Within r²SCAN, PdAg2Au (space group P4/mmm) is found to have a volume of 16.7 Å³ per atom.
Within r²SCAN, scandium cobalt boride (ScCoB$_{2}$) (space group Pnma) is found to have a density of 5.20 g/cm³, an energy above competing phases of 28 meV/atom, a cohesive energy of 5.95 eV/atom and a states at Fermi level of 0.21 per eV per atom.
beta-HgCu$_{2}$I$_{4}$ was studied in r2SCAN with spin-orbit coupling, where its share of the conduction edge's spins on one axis in r2SCAN equals 50 %, its spin splitting at the conduction edge in r2SCAN equals 4 meV, its spin splitting at the valence edge in r2SCAN equals 2 meV, its split-off energy of the valence edge in r2SCAN equals 0.430 eV and its Rashba coefficient of the conduction edge in r2SCAN equals 0.28 eV Å.
Within r²SCAN, ordered Rb$_{0.5}$Na$_{0.5}$TaO$_{3}$ (space group C2/m) is found to have a density of 6.21 g/cm³, an energy above competing phases of 49 meV/atom and a cohesive energy of 6.31 eV/atom.
silver mercury fluoride (Ag$_{2}$HgF$_{4}$) (space group P4$_{3}$2$_{1}$2) was studied in r2SCAN+rVV10, where its density equals 8.24 g/cm³ and its cohesive energy equals 2.83 eV/atom.
Within LDA, zirconium chromium boride (ZrCrB$_{4}$) (space group Cmmm) is found to have a reflectance at 58.4 nm by TDDFT of 31.4 %, a reflectance at 30.4 nm by TDDFT of 2.96 %, a depth of absorption at 58.4 nm by TDDFT of 8.1 nm and a depth of absorption at 30.4 nm by TDDFT of 12.2 nm.
Within r²SCAN, KBa4B3P6 (space group Im-3m) is found to have an energy of formation of -0.79 eV per atom.
Within phonons alone in r2SCAN, at 300 K, the Li-Pt-Zn compound LiPt$_{2}$Zn (space group I4/mmm) is found to have a mean free path of electrons at 300 K in r2SCAN of 23.1 nm.